With LDA, we obtain for SnSi<sub>2</sub>O<sub>6</sub> in C222, no. 21 ((001)-plane biaxial strain: -1.6%) a calculated minimum direct band gap of 3.111 eV.
Calculations on NbRu in P4/mmm, no. 123 (-0.5% strain applied along the [110] axis) with SevenNet-0 (machine-learned potential) yield an energy difference ΔE with respect to the unstrained lattice of 0.060 meV/atom and a σ<sub>uniaxial</sub> (tensile > 0) of -0.242 GPa.
Calculations on Mn<sub>4</sub>Sb<sub>2</sub>Sn<sub>2</sub>O<sub>13</sub> in P1, no. 1 with PBE+U yield an a-axis lattice constant of 7.337 Å, a cell parameter along the b axis of 7.390 Å and a lattice parameter c of 7.390 Å.
Measurements on unstrained CoSO4 (CrVO4 type, Cmcm) find an ordered moment of 3.3 μB (for Co). Calculations on CoSO<sub>4</sub> (cobaltous sulfate) in Cmcm, no. 63 (ε<sub>biax</sub> = +2.4% in the (100) plane, all other strains zero) with PBE yield a largest atomic spin magnetic moment of 2.510 μ_B, an energy difference ΔE with respect to the unstrained lattice of 4.640 meV/atom and an average in-plane stress (tensile positive) of 2.715 GPa.